Calculated properties

1. Rb$_{6}$OTe$_{2}$ (space group P$\bar{3}$m1): DFT-PBEsol B$_{0}$ 16 GPa
2. GaCuPdRu (space group Pmmm): DFT-PBEsol B$_{0}$ 209 GPa
3. LiTlZrF6 (space group P312): DFT-PBEsol B$_{0}$ 27 GPa
4. MoNbTi$_{6}$Ge$_{4}$ (space group C2/m): DFT-PBEsol B$_{0}$ 154 GPa